* Rb3YF6 (Fm-3m): BSE on r2SCAN fluorine K-edge XANES linear dichroic signal 0.00 Mb, BSE depth of the lowest-energy F K-edge XAS peak below the CBM 1.5 eV